{"compound": "BiFeO3", "space_group": "R3m", "method": "r²SCAN", "lattice constant a [Å]": 5.644, "lattice constant c [Å]": 7.175, "density [g/cm³]": 7.874, "mean distance to the nearest neighbour [Å]": 1.969, "measured": "BiFeO3 (R3c): density = 8.31 g/cm³ (polycrystal, pycnometer)"}
{"compound": "RuOCl2", "space_group": "Immm", "system": "at 2 GPa", "method": "r2SCAN+D3(BJ)", "longest distance from O to its first shell of neighbours [Å]": 1.817, "change in volume [%]": -5.466}
{"compound": "MnSn2", "space_group": "I4/mmm", "method": "HSE", "remark": "not the ground state; doubtful: it relaxed to a cell whose proportions differ from the given one's by over 8%", "magnetic moment [μB per atom]": 1.4}
{"compound": "Ga5Al2P3Sb4", "space_group": "R3m", "method": "MACE-MPA-0 (machine-learned potential)", "shear modulus (Hill average) [GPa]": 28.84, "Young's modulus (Hill average) [GPa]": 74.43, "elastic constant C11 [GPa]": 101.5, "elastic constant C12 [GPa]": 39.46, "elastic constant C13 [GPa]": 33.44, "elastic constant C33 [GPa]": 117.8}